Simulation summary

Formula & Space group & Case & Functional & Typical Zn–Zn NN distance [Å] & Typical distance d(Zn–Co) to the closest Co atom [Å] & Typical distance d(Zn–Si) to the closest Si atom [Å] & Typical Co–Co NN distance [Å] & Typical distance d(Co–Si) to the closest Si atom [Å] & Typical Si–Si NN distance [Å] \\
\hline
Co1 Si2 & Fm3̄m & randomly distributed Zn_Co substitutional defects, 2.9 per 100 lattice sites, or 9% of the Co sites & PBEsol & 3.82 & 3.75 & 2.40 & 3.76 & 2.27 & 2.61 \\